According to r²SCAN+SOC, the (010) surface of Ta2WMo2 in Fmm2 (6.8 Å film) has a calculated band gap Eg of 0.00 eV.

At the r²SCAN+SOC level, a Sr2MgPt2Sn3(010) slab in Cm (11.1 Å thick layer) shows a calculated band gap Eg of 0.00 eV.

According to PBEsol+DMFT, a Mn2AlO6(10-10) slab in P-31m (16.3 Å thick layer) has a calculated band gap Eg of 0.00 eV.

At the PBEsol+DMFT level, a MnNiSn(110) slab in F-43m (10.2 Å thick layer) shows a calculated band gap Eg of 0.00 eV.

According to DFT (r2SCAN), CaRu2C2 in I4/mmm has a calculated band gap Eg of 0.00 eV.

At the hybrid DFT (HSE06) level, an ordered In0.8Ga0.2P0.6As0.4(100) slab in Imm2 (4.1 Å thick layer) shows a calculated band gap Eg of 2.38 eV.

At the r²SCAN+rVV10 level, a nanosheet of TaSSe in R3m (4-layer) shows a calculated band gap Eg of 0.00 eV. Measurements on bulk TaSSe (phase not stated) find a band gap of 0 eV (a metal, no gap).

At the hybrid DFT (HSE06) level, CsBC2F8 in P21/m shows a calculated band gap Eg of 8.24 eV.

According to hybrid DFT (HSE06), Cr2ZrS4 in C2/m has a calculated band gap Eg of 0.00 eV.

According to PBE0, ordered ZnS0.25Te0.75 in P-43m has a calculated band gap Eg of 2.57 eV.

At the hybrid DFT (HSE06) level, TiNiAg in I4mm shows a calculated band gap Eg of 0.00 eV.

According to hybrid DFT (HSE06), a (100) film of YbCu2Si2 (about 8 Å thick, with Ag for the outermost Cu) has a calculated band gap Eg of 0.00 eV.

At the hybrid DFT (HSE06) level, Ba2SrSn2Sb4 in C2/m shows a calculated band gap Eg of 0.00 eV.

According to DFT (PBEsol), the (111) surface of Zr3Sn in Pm-3m (10.2 Å film) has a calculated band gap Eg of 0.00 eV. Experimentally, bulk Zr3Sn (A15, Pm-3n) has a band gap of 0 eV (a metal, no gap).

At the DFT (PBEsol) level, Sc3Ru2PdIn3 in P-62m shows a calculated band gap Eg of 0.00 eV.

According to DFT (PBEsol), CoNi2Al4 in R-3m has a calculated band gap Eg of 0.00 eV.